DFT results

Calculations on a zirconium vacancy defect in monoclinic zirconium dioxide (charge -1, spin 1/2, about C1 symmetry, nucleus: Zr with 7 O at 2.04 to 2.39 Å, 3.34 Å from the atom with the most spin) with PBEsol on HSE06 geometries (remark: the state is in doubt) yield a ⁹¹Zr nuclear quadrupole coupling constant (NQCC) of -42.2 MHz and a Voronoi spin population of the atom of -0.001 electrons.
With r2SCAN on HSE06 geometries, we obtain for a gallium-for-hafnium substitution in monoclinic ordered Hf₀.₅Zr₀.₅O₂ in Pc (polar orthorhombic phase, Hf and Zr in alternate (001) planes, charge -2, spin 1/2, about C1 symmetry, nucleus: Zr with 7 O at 2.01 to 2.29 Å, 3.46 Å from the atom with the most spin) (remark: this charge is never the stable one) a ⁹¹Zr nuclear quadrupole coupling constant (NQCC) of -23.7 MHz and a Voronoi spin population of the atom of 0.006 electrons.